crystal & symmetry & theory & remark & formation energy from the elements [eV/atom] \\
\hline
orthorhombic HfTa$_{2}$Zr$_{3}$GaBi$_{2}$ & No. 38 & AM05 & - & -0.3 \\
trigonal Sr$_{2}$MgNiIn$_{6}$ & No. 164 & r2SCAN meta-GGA & - & -0.4 \\
monoclinic Y$_{2}$TeSe$_{2}$ & No. 12 & mBEEF & - & -2.0 \\
tetragonal IrNiSi & No. 129 & HSE06 hybrid DFT & doubtful: it includes the strain energy of another functional's geometry & -0.6 \\
In2Sb4Te9 & Cm & MACE-MPA-0+D3(BJ) (machine-learned potential) & - & -0.2 \\
RbK2TiCl6 & R-3 & r2SCAN meta-GGA & - & -2.1 \\
trigonal RbKZn$_{2}$P$_{2}$ & No. 164 & HSE06 hybrid DFT & - & -0.5 \\
monoclinic Ba$_{2}$SnPbOs$_{2}$O$_{12}$ & No. 5 & r2SCAN meta-GGA & - & -1.7 \\
tetragonal Mg$_{2}$Sc$_{2}$Cu & No. 139 & GGA-PBEsol & - & -0.1 \\
Ag4Cu & Pmmm & GGA-PBEsol & - & 0.1 \\
Al3In5P2Sb6 & Pm & PET-OMat-S (machine-learned potential) & - & -0.1 \\
monoclinic Rb$_{2}$TiBr$_{4}$I$_{2}$ & No. 12 & PET-OMAD-S (machine-learned potential) & - & -1.5 \\
hexagonal La$_{4}$MnOSe$_{6}$ & No. 186 & MS-PBEl & doubtful: it includes the strain energy of another functional's geometry & -2.1 \\
cubic NiCuAl$_{2}$ & No. 225 & HSE06 hybrid DFT & doubtful: it includes the strain energy of another functional's geometry & -0.5 \\
cubic Y$_{2}$ZnIn & No. 225 & TM & doubtful: it includes the strain energy of another functional's geometry & -0.5 \\
tetragonal Sc$_{2}$Rh$_{4}$ZnAgB & No. 107 & DFT-LDA & - & -0.7 \\